Simulation summary

PBEsol + non-self-consistent spin-orbit coupling on rescaled r2SCAN geometries gives a free-standing 0.73 nm thick (001) film of hafnium disilicide [Cmcm] (4 atomic layers) a density of states at the Fermi level of 0.360 states/(eV atom).
RPBE on rescaled rev-vdW-DF2 geometries predicts that substitutional Mg at a site 0.3 Å below the Ru(10-11) surface (remark: the same calculation in rev-vdW-DF2 missed its lab check on pure metals) has a Mg_Ru defect formation energy with chemical potentials from solid Mg and solid Ru of -0.65 eV and an impurity segregation energy, E(this site) − E(same site type 4.4 Å deep) of -1.23 eV.